Computed values

Na9Sr(CN2)5(N3) (P4/mmm) by HSE06 hybrid DFT => theoretical band gap 4.1 eV
titanium(II) chloride (P31m), non-spin-polarized by HSE06+D3 => theoretical smallest direct gap 1.70 eV, ρ 3.40 g/cm³ [lab value: TiCl2 (P-3m1): density 3.13 g/cm³ (298 K, printed as relative density)]